Formula, Space group, Method, Plasma frequency [eV], Fermi velocity vF (rms) [×10⁵ m/s], Figure of merit ρ0λ [×10⁻¹⁶ Ω m²], Plasma frequency along the direction where it is lowest [eV], Maximum plasma frequency [eV], Resistivity × MFP along the best axis [×10⁻¹⁶ Ω m²]
Zn3Pd2, R-3m, r²SCAN, 6.56, 11.3, 13.1, 4.89, 7.25, 11.0
9R polytype of barium iridate, R-3m, r²SCAN, 0.94, 1.01, 64.8, 0.40, 1.12, 45.9